Calculated properties

| Compound | Method | Remark | Activation energy (Ea) relative to the adsorbed reactant state [eV] |
|---|---|---|---|
| reaction Ru(C2H4)Cp(CO)2* → RuCp(CO)2* + C2H4* on Ru(10-15) | rev-vdW-DF2 | this method missed its lab check; the saddle is mainly another motion than the bond's breaking | 0.07 |